First-principles data

Compound  Space group  Case  Functional  Remark  Isotropic ¹H hyperfine coupling a [MHz]  Axial ¹H hyperfine coupling b (A∥ = a + 2b) [MHz]  Net spin on the atom (in its Voronoi cell) [electrons]  Net s spin on the atom (in its PAW sphere) [electrons]  Net p spin on the atom (in its PAW sphere) [electrons]
ZrSiO4  I41/amd  interstitial hydrogen atom next to an interstitial hydrogen atom (H_i–H_i), charge -1, spin 1/2, about C1 symmetry, nucleus: H with 1 H at 0.74 Å and 2 Zr at 2.31 to 2.46 Å, part of the defect, 2.31 Å from the atom with the most spin  HSE06  this charge is never the stable one  -10.1  10.2  0.070  -0.002  0.003